Simulation summary

With harmonic transition-state theory on optB88-vdW//rev-vdW-DF2, we obtain for H2O2* dissociation to 2 OH* on the Rh(111) surface covered with 9.9 CO per nm² (1.01 nm² cell) (remark: the same calculation in rev-vdW-DF2 missed its lab check on clean surfaces' barriers) a log10 of the forward rate coefficient in s⁻¹ at 200 °C of 10.9, a log10 of the forward rate coefficient in s⁻¹ at 300 °C of 11.2, a log10 of the forward rate coefficient in s⁻¹ at 400 °C of 11.3 and a log10(k_rev/s⁻¹) at 300 °C, per site at unit coverages of -8.5.
With harmonic transition-state theory on rev-vdW-DF2, we obtain for the reaction TiCl4* + SiH3* → TiCl3* + SiH3Cl* on Si/Ti-terminated Ti5Si3(0001) (remark: this method missed its lab check on barriers; the program warned about an electronic state; a much lower path may exist; only an estimate, as no saddle converged; further bonds break past the saddle) a log10 of the forward rate coefficient in s⁻¹ per surface site at 200 °C, for unit coverages of the reactants of -18.4, a log10 of the forward rate coefficient in s⁻¹ per surface site at 300 °C, for unit coverages of the reactants of -12.8, a log10 of the forward rate coefficient in s⁻¹ per surface site at 400 °C, for unit coverages of the reactants of -8.8 and a log10(k_rev/s⁻¹) at 300 °C, per site at unit coverages of -19.7.
Calculations on AlH(CH3)2* → Al(CH3)2* + H* on Al/Ni-terminated NiAl(110) with 5.3 preadsorbed CH3 per nm² (0.94 nm² cell) with harmonic transition-state theory on optB88-vdW//rev-vdW-DF2 (remark: the same calculation in rev-vdW-DF2 missed its lab check on clean surfaces' barriers) yield a log10 of the forward rate coefficient in s⁻¹ at 200 °C of 10.7, a log10 of the forward rate coefficient in s⁻¹ at 300 °C of 11.1, a log10 of the forward rate coefficient in s⁻¹ at 400 °C of 11.5, a log10(k_rev/s⁻¹) at 300 °C, per site at unit coverages of 10.4 and a log10(s_r) at 300 °C, with s_r the reactive sticking coefficient without blocking by the layer of 0.0.
With harmonic transition-state theory on RPBE//rev-vdW-DF2, we obtain for CO dissociation to C* + O* on Ni/Si-terminated NiSi(111) at 8.6 CO nm⁻² precoverage (1.16 nm² cell) (remark: the layer rearranges into a higher form than its reference, and a lower one may exist; the barrier may be far too high, as the path may not begin at the reactant's lowest pose; the surface itself rearranges) a log10 of the forward rate coefficient in s⁻¹ at 200 °C of -3.8, a log10 of the forward rate coefficient in s⁻¹ at 300 °C of -1.0 and a log10 of the forward rate coefficient in s⁻¹ at 400 °C of 1.1.